With hybrid DFT (HSE06), we obtain for Y$_2$Ca$_2$Te$_5$ in R$\bar{3}$m, rhombohedral a theoretical least direct gap of 2.44 eV.
Calculations on NbNaCs$_2$F$_6$ in Fm$\bar{3}$m, cubic with hybrid DFT (HSE06) yield a theoretical least direct gap of 2.31 eV.
Calculations on Ca4PdO6 in R-3c with DFT (r2SCAN) yield a theoretical least direct gap of 2.25 eV.
With hybrid DFT (HSE06), we obtain for B$_8$Se$_{12}$S$_3$I$_6$ in P6$_3$/m, hexagonal a theoretical least direct gap of 2.14 eV.
Calculations on calcium metaborate in I$\bar{4}$, tetragonal with hybrid DFT (HSE06) yield a theoretical least direct gap of 8.70 eV, a density of 3.16 g/cm³ and an energy above competing phases of 91 meV/atom. Experimentally, CaB2O4 (calciborite, Pccn) has a density of 2.89 g/cm³ (calculated from X-ray cell).
With hybrid DFT (HSE06), we obtain for vanadium oxyphosphate in C2/m, monoclinic a theoretical least direct gap of 3.64 eV.
Calculations on CuAuIn2Te4 in P-421m with r2SCAN+rVV10 yield a theoretical least direct gap of 0.78 eV.
With hybrid DFT (HSE06), we obtain for NbNaO$_2$ in P6$_3$/mmc, hexagonal a theoretical least direct gap of 2.41 eV.